Simulation summary

Pb2STe [R3m], (11-20) surface, 6.4 Å film; DFT (LDA); calculated lowest direct bandgap 1.041 eV